{"formula": "C18H8N4O2", "sg": "C2/m", "case": "at 4 GPa", "xc": "rVV10", "hole conductivity effective mass (directional harmonic mean) [m_0]": 1.601}
{"formula": "Hf2SiGeO8", "sg": "I-4m2, no. 119", "xc": "DFT-PBEsol", "C33 [GPa]": 474.7, "C44 [GPa]": 98.31, "VRH Poisson's ratio": 0.306, "longitudinal acoustic velocity (polycrystalline average) [km s⁻¹]": 7.014, "S-wave velocity of the polycrystalline material [km s⁻¹]": 3.707, "Θ_D (elastic) [K]": 553.0}
{"formula": "MgZnS2", "sg": "Pmc21", "case": "-2.4% uniaxial strain along [010]", "xc": "hybrid DFT (HSE06)", "calculated band-gap energy [eV]": 3.78}
{"formula": "MgSiCo2", "sg": "Fm-3m, no. 225", "xc": "PET-OMat-S (machine-learned potential)", "V/N [Å³ per atom]": 11.6}